At the ωB97X-D3(BJ) level, gaseous CClBrI (name: bromochloroiodomethyl radical) shows a zero-point energy EZP of 0.163 eV.
At the ωB97X-D3(BJ) level, gaseous BMe2Br (name: bromodimethylborane) shows a zero-point energy EZP of 2.127 eV.
According to ωB97X-D3(BJ), gaseous GaClBr2⁻ (doublet, anion of: dibromochlorogallium) has a zero-point energy EZP of 0.069 eV.
According to ωB97X-D3(BJ), gaseous BMe(OtBu)⁻ (singlet, anion of: (tert-butoxo)(methyl)boron) has a zero-point energy EZP of 4.454 eV.
According to ωB97X-D3(BJ), gaseous 1-C4F8⁻ (doublet, anion of: octafluoro-1-butene) has a zero-point energy EZP of 1.168 eV.
At the ωB97X-D3(BJ) level, gaseous Rh(EtCp) (name: (ethylcyclopentadienyl)rhodium) shows a zero-point energy EZP of 3.815 eV.
At the ωB97X-D3(BJ) level, gaseous RhCp(chd)⁺ (doublet, cation of: (1,3-cyclohexadiene)(cyclopentadienyl)rhodium) shows a zero-point energy EZP of 5.768 eV.
According to ωB97X-D3(BJ), gaseous Y(OMe)3⁻ (doublet, anion of: trimethoxoyttrium) has a zero-point energy EZP of 3.300 eV.
According to ωB97X-D3(BJ), gaseous Al(vinyl)Cl⁺ (singlet, cation of: chloro(vinyl)aluminium) has a zero-point energy EZP of 1.201 eV, a lowest harmonic frequency of 88 cm^-1 and a largest harmonic wavenumber of 3241 cm^-1.
At the ωB97X-D3(BJ) level, gaseous IrCp(CO)(py)⁻ (doublet, anion of: carbonyl(cyclopentadienyl)(pyridine)iridium) shows a zero-point energy EZP of 4.884 eV.
At the ωB97X-D3(BJ) level, gaseous VO2Br⁻ (doublet, anion of: bromodioxovanadium) shows a zero-point energy EZP of 0.177 eV.
At the ωB97X-D3(BJ) level, gaseous GaH(NMe2)⁻ (singlet, anion of: (dimethylamido)hydridogallium) shows a zero-point energy EZP of 2.332 eV.
At the ωB97X-D3(BJ) level, gaseous SbCl2(SMe)⁺ (doublet, cation of: dichloro(methanethiolato)antimony) shows a zero-point energy EZP of 1.113 eV, a lowest harmonic frequency of 40 cm^-1 and a largest harmonic wavenumber of 3193 cm^-1.
According to ωB97X-D3(BJ), gaseous Ta(NEt2)⁺ (quartet, rearranged, cation of: (diethylamido)tantalum) (remark: a ground state's spin is unsure) has a zero-point energy EZP of 3.792 eV.
At the ωB97X-D3(BJ) level, gaseous FeI2(CO) (name: carbonyldiiodoiron) shows a zero-point energy EZP of 0.230 eV, a lowest harmonic frequency of 34 cm^-1 and a largest harmonic wavenumber of 2280 cm^-1.
At the ωB97X-D3(BJ) level, gaseous BF3(SMe2)⁺ (doublet, in loosely held pieces, cation of: (dimethyl sulfide)trifluoroboron) shows a zero-point energy EZP of 2.403 eV.